Calculated properties

r²SCAN+rVV10 predicts that tetrakis(dimethylamido)hafnium adsorbed on a full inhibitor layer of diethyl sulfide (bound by Et2S → C2H5S* + C2H5*; 2.5 per nm²), less one molecule per cell, on bare Ru(0001) (1.57 nm² cell) has a closest H···Ru contact, H of the molecule to Ru of the surface of 2.09 Å, a height of the precursor Hf atom above the topmost heavy atom of the undisturbed layer of 1.3 Å and a net QTAIM (Bader) charge of the adsorbed species of -0.01 e.